Task: estimate the r²SCAN, for the best-conducting or the mean polarisation result for Ta8CN7 (space group Fm-3m) (remark: above a zero of ε1 at 4.39 eV that is too damped to count).
Answer: lowest plasmon energy ħω_p (highest-conductivity or averaged polarization) 19.91 eV